Q: What does r2SCAN+rVV10 give for Ca16Si3Sb2Te7 in Pm?
A: The crystallographic density Dx is 3.53 g/cm^3, the energy above the convex hull of competing phases is 92 meV atom⁻¹ and the cohesive energy Ec is 3.88 eV per atom.

Q: What does SCAN give for BeAl27C20As in Cm?
A: The crystallographic density Dx is 3.08 g/cm^3.

Task: estimate the r2SCAN result for K2Ir2PtGe3 in Cmcm.
Answer: crystallographic density Dx 7.94 g/cm^3, energy above the convex hull of competing phases 30 meV atom⁻¹, cohesive energy Ec 4.55 eV per atom and electronic density of states at the Fermi level N(EF) 0.19 per eV per atom

Task: estimate the r2SCAN result for ScTa3N6 in C2/m.
Answer: crystallographic density Dx 8.26 g/cm^3, energy above the convex hull of competing phases 104 meV atom⁻¹ and cohesive energy Ec 7.01 eV per atom

Q: What does r2SCAN+rVV10 give for cesium gold iodide (Cs4AuI3) in P4/mmm?
A: The crystallographic density Dx is 5.16 g/cm^3, the energy above the convex hull of competing phases is 14 meV atom⁻¹ and the cohesive energy Ec is 2.81 eV per atom.

Task: estimate the r2SCAN result for η-phase (Nb3Ni2Si).
Answer: crystallographic density Dx 8.12 g/cm^3, energy above the convex hull of competing phases 56 meV atom⁻¹ and electronic density of states at the Fermi level N(EF) 0.72 per eV per atom

Q: What does r2SCAN give for cesium platinum silicide (CsPt8Si8) in C2/m?
A: The crystallographic density Dx is 9.78 g/cm^3, the energy above the convex hull of competing phases is 37 meV atom⁻¹, the cohesive energy Ec is 5.55 eV per atom and the electronic density of states at the Fermi level N(EF) is 0.17 per eV per atom.

Task: estimate the r2SCAN0 result for Ba31YO31N in P4mm.
Answer: crystallographic density Dx 6.05 g/cm^3 and energy above the convex hull of competing phases 21 meV atom⁻¹

Q: What does r2SCAN give for Ca6Au5Sb in Immm?
A: The crystallographic density Dx is 7.64 g/cm^3, the energy above the convex hull of competing phases is 53 meV atom⁻¹, the cohesive energy Ec is 3.55 eV per atom and the electronic density of states at the Fermi level N(EF) is 0.44 per eV per atom.

Q: What does r2SCAN+rVV10 give for gallium aluminum sulfide (Ga2AlS4) in P6_3/mmc?
A: The crystallographic density Dx is 3.43 g/cm^3, the energy above the convex hull of competing phases is 18 meV atom⁻¹ and the cohesive energy Ec is 4.11 eV per atom.

Task: estimate the HSE06 result for Zn15PdHf16O48 in P1.
Answer: crystallographic density Dx 8.39 g/cm^3

Q: What does r2SCAN give for rhenium silicide (Re2Si3) in I4/mmm?
A: The crystallographic density Dx is 11.71 g/cm^3, the cohesive energy Ec is 6.14 eV per atom and the electronic density of states at the Fermi level N(EF) is 0.163 per eV per atom.

Task: estimate the r2SCAN result for Yb3AsN in Pm-3m.
Answer: crystallographic density Dx 9.94 g/cm^3, cohesive energy Ec 4.05 eV per atom and electronic density of states at the Fermi level N(EF) 0.81 per eV per atom

Q: What does r2SCAN+rVV10 give for Hf2TeS3 in C2/m?
A: The crystallographic density Dx is 6.38 g/cm^3, the energy above the convex hull of competing phases is 15 meV atom⁻¹ and the cohesive energy Ec is 5.77 eV per atom.

Task: estimate the r2SCAN result for magnesium cadmium oxide (Mg4CdO5) in C2/m.
Answer: crystallographic density Dx 4.77 g/cm^3, energy above the convex hull of competing phases 61 meV atom⁻¹ and cohesive energy Ec 4.79 eV per atom

Q: What does r2SCAN give for Cs3Bi7O9Te3 in P6_3?
A: The crystallographic density Dx is 6.10 g/cm^3, the energy above the convex hull of competing phases is 25 meV atom⁻¹ and the cohesive energy Ec is 3.46 eV per atom.

Q: What does r2SCAN give for intermetallic CoPt8 in Immm?
A: The crystallographic density Dx is 19.96 g/cm^3, the energy above the convex hull of competing phases is 10 meV atom⁻¹, the cohesive energy Ec is 5.64 eV per atom and the electronic density of states at the Fermi level N(EF) is 1.08 per eV per atom.

Task: estimate the r2SCAN+rVV10 result for bismuth selenide (Bi3Se4) in R-3m.
Answer: crystallographic density Dx 7.67 g/cm^3, energy above the convex hull of competing phases 75 meV atom⁻¹, cohesive energy Ec 2.96 eV per atom and electronic density of states at the Fermi level N(EF) 0.37 per eV per atom

Task: estimate the r2SCAN result for lutetium titanium tantalum silicide (Lu2TiTa2Si4) in P4_12_12.
Answer: crystallographic density Dx 9.40 g/cm^3, energy above the convex hull of competing phases 2 meV atom⁻¹, cohesive energy Ec 6.16 eV per atom and electronic density of states at the Fermi level N(EF) 0.45 per eV per atom

Task: estimate the PBEsol result for titanium boride (Ti3B4) in Immm.
Answer: crystallographic density Dx 4.66 g/cm^3, energy above the convex hull of competing phases -3 meV atom⁻¹ and electronic density of states at the Fermi level N(EF) 0.32 per eV per atom
As measured, it has a density of 4.56 g/cm³ (orthorhombic, theoretical (X-ray) density).

Q: What does r2SCAN give for lead tin oxide (Pb2SnO6) in P4_2/mnm?
A: The crystallographic density Dx is 8.67 g/cm^3, the energy above the convex hull of competing phases is 9 meV atom⁻¹ and the cohesive energy Ec is 4.14 eV per atom.

Task: estimate the r2SCAN result for lanthanum silicide (La2Si) in Pnma.
Answer: crystallographic density Dx 5.59 g/cm^3, energy above the convex hull of competing phases 13 meV atom⁻¹, cohesive energy Ec 4.77 eV per atom and electronic density of states at the Fermi level N(EF) 0.53 per eV per atom

Task: estimate the r2SCAN+rVV10 result for Hg3Se2S in Cc.
Answer: crystallographic density Dx 7.88 g/cm^3, energy above the convex hull of competing phases 32 meV atom⁻¹, cohesive energy Ec 2.00 eV per atom and electronic density of states at the Fermi level N(EF) 0.01 per eV per atom

Task: estimate the r2SCAN result for SnSiS4 in I-4.
Answer: crystallographic density Dx 2.98 g/cm^3, energy above the convex hull of competing phases 33 meV atom⁻¹ and cohesive energy Ec 3.88 eV per atom

Q: What does r2SCAN give for magnesium iridium oxide (MgIr3O6) in P2_1?
A: The crystallographic density Dx is 11.20 g/cm^3, the energy above the convex hull of competing phases is 225 meV atom⁻¹ and the cohesive energy Ec is 5.09 eV per atom.

Task: estimate the HSEsol result for Cd11Zn4InPTe15 in Cm.
Answer: crystallographic density Dx 5.80 g/cm^3 and energy above the convex hull of competing phases 28 meV atom⁻¹

Task: estimate the r2SCAN result for LiHgBO3 in C2/c.
Answer: crystallographic density Dx 6.32 g/cm^3, energy above the convex hull of competing phases 44 meV atom⁻¹ and cohesive energy Ec 4.59 eV per atom

Q: What does r2SCAN+rVV10 give for Ba4Be3SiO6N2 in C2?
A: The crystallographic density Dx is 5.61 g/cm^3, the energy above the convex hull of competing phases is 31 meV atom⁻¹ and the cohesive energy Ec is 5.82 eV per atom.

Task: estimate the r2SCAN result for Ho2ScHfRe6Os2 in P3m1.
Answer: crystallographic density Dx 16.20 g/cm^3, energy above the convex hull of competing phases 23 meV atom⁻¹ and electronic density of states at the Fermi level N(EF) 0.83 per eV per atom

Q: What does r2SCAN+rVV10 give for strontium tin fluoride (Sr3SnF2) in Cmcm?
A: The crystallographic density Dx is 4.26 g/cm^3, the energy above the convex hull of competing phases is 18 meV atom⁻¹ and the cohesive energy Ec is 4.35 eV per atom.

Q: What does r2SCAN+rVV10 give for beta-Be3N2?
A: The crystallographic density Dx is 2.71 g/cm^3 and the cohesive energy Ec is 5.48 eV per atom.
As measured, Be3N2 (P63/mmc) has a density of 2.71 g/cm³ (β, hexagonal, theoretical density).

Task: estimate the r2SCAN result for LaYB2O6 in P-1.
Answer: crystallographic density Dx 4.88 g/cm^3, energy above the convex hull of competing phases 27 meV atom⁻¹ and cohesive energy Ec 7.05 eV per atom